We ran rev-vdW-DF2 on the reaction CF3C(O)2CHC(CF3)O* → CHC(CF3)O* + CF3C(O)O* on Rh(100) (remark: this method missed its lab check) and found that its Ea from the adsorbed reactant is 0.61 eV. We ran optB88-vdW//rev-vdW-DF2 on SiH₃CH₃* → CH₃* + SiH₃* on Si-terminated NbSi₂(101̄2) with 3.9 N(CH₃)₂ nm⁻² preadsorbed (1.53 nm² cell) (remark: the same calculation in rev-vdW-DF2 missed its lab check on clean surfaces' barriers; an adsorbed state may be short-lived; the surface itself rearranges; the layer rearranges into a higher form than its reference, and a lower one may exist) and found that its Ea from the adsorbed reactant is 2.36 eV. When the reaction MoO2(acac)2* → MoO2(CH3C(O)CC(CH3)O)(acac)* + H* on Mo(110) precovered with 14.3 Al per nm² (1.75 nm² cell, acac: acetylacetonate) is calculated with optB88-vdW//rev-vdW-DF2 (remark: the same calculation in rev-vdW-DF2 missed its lab check on clean surfaces' barriers; the barrier may be too high, as the path starts above the reactants' lowest state), the Ea from the adsorbed reactant is 1.11 eV, the ETS relative to the gas-phase reactant is -4.29 eV and the TS energy shift, covered minus clean surface, gas-referenced is 0.98 eV. When the reaction Hf(NH)F2* → HfNF2* + H* on Hf/N-terminated HfN(100) is calculated with r2SCAN+rVV10//rev-vdW-DF2 (remark: the same calculation in rev-vdW-DF2 missed its lab check; the barrier may be too low, as DFT didn't follow the whole path), the Ea from the adsorbed reactant is 0.93 eV. When the reaction Cu(hfac)2* → Cu(CF3C(O)CC(CF3)O)(hfac)* + H* on Al/Cu-terminated θ-CuAl2(101) (hfac: hexafluoroacetylacetonate) is calculated with RPBE//rev-vdW-DF2 (remark: a bond is so stretched that an adsorbate may be little more than its pieces; the surface itself rearranges; the barrier may be far too high, as the path may not begin at the reactant's lowest pose; it probably has a faster way to split), the Ea from the adsorbed reactant is 1.63 eV. We ran rev-vdW-DF2 on SiH₃Cl(a) → SiH₃(a) + Cl(a) on Si-terminated t-MoSi₂(112) predosed to a coverage of 16.9 F atoms/nm² (1.24 nm² cell) (remark: this method missed its lab check on clean surfaces' barriers; the surface itself rearranges; the layer has a lower arrangement that the search missed; may include a further rebuilding of the surface) and found that its Ea from the adsorbed reactant is 2.89 eV. We ran RPBE//rev-vdW-DF2 on decomposition of adsorbed CH₃NCH to adsorbed CH₃N and adsorbed CH on Co/Si-terminated CoSi₂(110) and found that its Ea from the adsorbed reactant is 1.14 eV. When decomposition of adsorbed CC(O)CO to adsorbed CCO and adsorbed CO on the Ir(100) surface is calculated with optB88-vdW//rev-vdW-DF2 (remark: the same calculation in rev-vdW-DF2 missed its lab check), the Ea from the adsorbed reactant is 0.14 eV. When the splitting of an acac ligand from adsorbed Ru(acac)3, giving adsorbed Ru(acac)2 and co-adsorbed acac, on the ruthenium (0001) surface precovered with 3.1 C₂H₅ per square nanometre (1.59 nm² cell, acac: acetylacetonate) is calculated with optB88-vdW//rev-vdW-DF2 (remark: the same calculation in rev-vdW-DF2 missed its lab check on clean surfaces' barriers; a lower path may have been missed; only an estimate, as no saddle converged), the Ea from the adsorbed reactant is 1.29 eV. We ran r2SCAN+rVV10//rev-vdW-DF2 on the reaction SiH3N(C(CH3)(NCH(CH3)2))(CH(CH3)2)* → SiH2N(C(CH3)(NCH(CH3)2))(CH(CH3)2)* + H* on Co(0001) (remark: the same calculation in rev-vdW-DF2 missed its lab check; a lower, chelated state may have been missed; the path may rise further; it probably has a faster way to split; only an estimate, as no saddle converged; further bonds break past the saddle) and found that its Ea from the adsorbed reactant is 0.09 eV. We ran rev-vdW-DF2 on the reaction Cu(C2H5)* → Cu* + C2H5* on Al/Cu-terminated η2-CuAl(001) (axes b < c < a) (remark: this method missed its lab check) and found that its Ea from the adsorbed reactant is 0.61 eV. We ran rev-vdW-DF2 on the reaction TiCpCl3* → TiCpCl2* + Cl* on Si-terminated C54-TiSi2(111) precovered with 13.9 H per nm² (1.36 nm² cell) (remark: this method missed its lab check on clean surfaces' barriers; the surface itself rearranges; may include a further rebuilding of the surface) and found that its Ea from the adsorbed reactant is 0.84 eV and its ETS relative to the gas-phase reactant is 0.26 eV. We ran r2SCAN+rVV10//rev-vdW-DF2 on splitting of chemisorbed CNH into adsorbed CN and a hydrogen adatom on Al-terminated Ni₂Al₃(101̄1) (remark: the same calculation in rev-vdW-DF2 missed its lab check) and found that its Ea from the adsorbed reactant is 1.74 eV. We ran rev-vdW-DF2 on CH₃NCH* → CH₃NC* + H* on Ni(111) (remark: this method missed its lab check) and found that its Ea from the adsorbed reactant is 0.76 eV. We ran rev-vdW-DF2 on the reaction CO₂* → CO* + O* on Ni/Si-terminated NiSi(111) precovered with 8.6 CO per nm² (1.16 nm² cell) (remark: this method missed its lab check on clean surfaces' barriers; the layer rearranges into a higher form than its reference, and a lower one may exist) and found that its Ea from the adsorbed reactant is 0.38 eV. We ran r2SCAN+rVV10//rev-vdW-DF2 on the reaction Ni(iPr-amd)2* → Ni(CH3CH(CH3)NC(CH3)NC(CH3)CH3)(iPr-amd)* + H* on Al/Ni-terminated NiAl(110) precovered with 2.4 CH3 per nm² (1.64 nm² cell, iPr-amd: N,N'-diisopropylacetamidinate) (remark: the same calculation in rev-vdW-DF2 missed its lab check on clean surfaces' barriers; the barrier may be far too high, as the path may not begin at the reactant's lowest pose; the surface itself rearranges) and found that its Ea from the adsorbed reactant is 1.50 eV. We ran r2SCAN+rVV10//rev-vdW-DF2 on CH₃NC(CH₃)O* → CH₃CNCH₃* + O* on Cu(111) (remark: the same calculation in rev-vdW-DF2 missed its lab check) and found that its Ea from the adsorbed reactant is 1.79 eV. When dissociation of adsorbed CHOH into COH* and H* on Al-terminated ZrAl₃(110) (D0₂₃ structure) is calculated with optB88-vdW//rev-vdW-DF2 (remark: the same calculation in rev-vdW-DF2 missed its lab check), the Ea from the adsorbed reactant is 1.13 eV.